We ran r2SCAN on the sodium promethium samarium sulfide Na2PmSmS4 (P2/m) and found that its m_h* (⊥ ab plane) is 1.0 mₑ, its hole effective mass along a is 1.7 mₑ and its b-axis hole effective mass is 1.7 mₑ.